Simulation summary

According to r²SCAN, chromium incorporated on the manganese sublattice (Cr<sub>Mn</sub>) (site 1 of 2) in MnNi<sub>5</sub> (Fmmm) (1 of 8 replaced) (remark: doubtful) has a cell length a of 5.000 Å, a cell length b of 5.001 Å, a lattice parameter c of 20.96 Å, an average nearest-neighbor distance at the 12-coordinate dopant site of 2.530 Å and a relative change in volume per atom of 0.077 %.
At the HSE level, cobalt incorporated on the nickel sublattice (Co<sub>Ni</sub>) in Ti<sub>5</sub>Ni<sub>4</sub>P<sub>4</sub> (P-1) (1 of 8 replaced) shows a D(E) averaged from about 0.4 eV below to about 0.4 eV above E<sub>F</sub> of 0.472 states/eV per atom.
At the HSE level, Ba2CaSnSe4 (P2/m) shows a calculated largest energy gap near the Fermi level of 2.256 eV and a calculated highest occupied to lowest unoccupied eigenvalue gap of 2.256 eV.
At the PBE0-1/3+SOC level, Ba<sub>5</sub>SrS<sub>5</sub>O (Cm) shows a calculated energy gap of 4.48 eV.